DFT results

## RbMgRhCl6 (space group P312, No. 149)
DFT-LDA results
calculated band gap: 1.78 eV

## Y2GeCl2 (space group R-3m, No. 166), neutral vacancy on the chlorine sublattice, 35-atom supercell
N12 results
calculated gap between filled and empty levels: 0.000 eV

## Fe4Pt3Co (space group P-1, No. 2)
PET-OMat-S (machine-learned potential) results
volume: 13.3 Å³/atom

## In4GaNAs4(100) (space group I-4, No. 82), 18.2 Å thick film
GGA-PBEsol results
surface energy: 0.87 J/m2

## RhCoCuAl3(010) (space group Amm2, No. 38), 6.2 Å thick film
MS-B86bl results
remark: doubtful: it includes the strain energy of another functional's geometry
surface energy: 1.65 J/m2

## Au8CuGe2 (space group C2/m, No. 12), neutral copper self-interstitial, 33-atom supercell
r2SCAN meta-GGA results
largest shift of a host atom: 1.249 Å

## Ba2AgZn3 (space group Fmmm, No. 69), lithium on the silver site, 1 out of 4
GGA-PBEsol results
density of states within about 0.4 eV of the Fermi level: 0.725 states/eV per atom

## La3Ga3Al (space group P-1), neutral Al-on-Ga antisite (next to 1 Al and 1 Ga), 28-atom cell, from the pure elements
DFT-LDA results
remark: doubtful: it includes the strain energy of another functional's geometry
formation energy: 0.48 eV

## Ra2Sn (space group Fm-3m)
HISS+SOC results
calculated widest gap near the Fermi level: 0.311 eV
calculated gap between filled and empty levels: 0.311 eV

## RhPdZnGa(110) (space group F-43m, No. 216), 8.5 Å thick film
GGA-PBEsol results
surface energy: 1.48 J/m2

## In3PAs2(100) (space group Imm2, No. 44), 4.3 Å thick film
r2SCAN meta-GGA results
ionization energy: 5.42 eV

## BaAl2Te4(100) (space group P4/nbm, No. 125), 4.2 Å thick film
PET-OMat-S (machine-learned potential) results
surface energy: 0.17 J/m2

## Cs2PtH4(100) (space group P42/mnm, No. 136), 15.2 Å thick film
HSE12s results
remark: doubtful: it includes the strain energy of another functional's geometry
surface energy: 0.17 J/m2

## Cs2UI6(10-10) (space group P-3m1, No. 164), 14.3 Å thick film
GGA-PBEsol results
remark: doubtful
work function: 3.80 eV

## CaTi2O4 (space group Cmcm, No. 63), molybdenum on the titanium site, 1 out of 12
r2SCAN+rVV10 results
remark: doubtful: it includes the strain energy of another functional's geometry
substitution energy: 3.50 eV

## ZrPt6Zn5 (space group Cmmm, No. 65)
r2SCAN meta-GGA results
lattice constant a: 4.076 Å
lattice constant b: 12.12 Å
lattice constant c: 7.226 Å
density: 14.78 g/cm³
mean distance to the nearest neighbour: 2.669 Å
shortest distance between two atoms: 2.643 Å